First-principles data

r2SCAN meta-GGA run on Zr5Ge2Sb (space group I4/mcm) finished: Sb 5s orbital occupancy per atom = 1.4, centroid of the occupied Sb 5s PDOS (E_F = 0) = -10.10 eV, Sb 5p orbital occupancy per atom = 3.6, centroid of the occupied Sb 5p PDOS (E_F = 0) = -3.50 eV
r2SCAN+rVV10 run on CrCl2F4 (space group C2/m) finished: magnitude of the Cl quadrupole coupling constant = 95.0 MHz, position of the highest-frequency peak in the chlorine NQR spectrum = 49.5 MHz
r2SCAN+rVV10 run on Y5Bi4S (space group No. 87) finished: centroid of the occupied S 3p PDOS (E_F = 0) = -4.94 eV
r2SCAN meta-GGA run on Y3Mg3RhPdCu (space group No. 174) finished: C_abs/V of a small sphere in water (400–700 nm) = 20 μm²/μm³, C_abs/V of a small sphere in water (700–1350 nm) = 5.3 μm²/μm³